Calculations on Sc on Si's site next to vanadium (V, which isn't a vacancy) on Si's site in 4H-SiC [P63mc] (4H polytype, charge +1, spin 1/2, on the quasi-cubic site of Si and the quasi-cubic site of Si, about C1 symmetry, nucleus: Sc with 5 C at 2.08 to 2.94 Å, part of the defect, 2.17 Å from the atom with the most spin) with hybrid DFT (HSE06) (remark: transition-metal guests' couplings missed their lab check) yield a ⁴⁵Sc isotropic hfc constant of 74.5 MHz and an axial ⁴⁵Sc HFC parameter b (A∥ = A_iso + 2b) of 29.8 MHz.
Calculations on Sc on Hf's site next to Ta on Hf's site in HfO2 [Pca21] (charge -1, spin 1/2, about C1 symmetry, nucleus: Sc with 7 O at 2.12 to 2.34 Å, part of the defect, 3.67 Å from the atom with the most spin) with r²SCAN on HSE06 geometries (remark: transition-metal guests' couplings missed their lab check; the electron may be partly the host's own) yield a ⁴⁵Sc isotropic hfc constant of 0.29 MHz and an axial ⁴⁵Sc HFC parameter b (A∥ = A_iso + 2b) of 0.42 MHz.
Calculations on Sc replacing Zr in baddeleyite (ZrO2) (charge 0, spin 1/2, about C1 symmetry, nucleus: Sc with 7 O at 2.06 to 2.35 Å, part of the defect, 2.2 Å from the atom with the most spin) with PBEsol on HSE06 geometries (remark: transition-metal guests' couplings missed their lab check; a lower, rearranged state exists) yield a ⁴⁵Sc isotropic hfc constant of -8.58 MHz and an axial ⁴⁵Sc HFC parameter b (A∥ = A_iso + 2b) of -0.25 MHz.
Calculations on C on N's site next to Sc on Al's site in wurtzite AlN [P63mc] (charge 0, spin 1/2, about C3v symmetry, nucleus: Sc with 3 N at 2.04 to 2.05 Å and 1 C at 2.12 Å, part of the defect, 2.12 Å from the atom with the most spin) with hybrid DFT (HSE06) (remark: transition-metal guests' couplings missed their lab check) yield a ⁴⁵Sc isotropic hfc constant of 299 MHz and an axial ⁴⁵Sc HFC parameter b (A∥ = A_iso + 2b) of 32.1 MHz.
With DD-PBE0 on HSE06 geometries, we obtain for a H interstitial paired with Sc replacing Hf in ordered Hf0.5Zr0.5O2 [Pc] (polar orthorhombic phase, Hf and Zr in alternate (001) planes, charge +1, spin 1/2, about C1 symmetry, nucleus: Sc with 7 O at 2.05 to 2.32 Å and 1 H at 2.28 Å, part of the defect, 2.15 Å from the atom with the most spin) (remark: transition-metal guests' couplings missed their lab check) a ⁴⁵Sc isotropic hfc constant of -14.6 MHz and an axial ⁴⁵Sc HFC parameter b (A∥ = A_iso + 2b) of -0.32 MHz.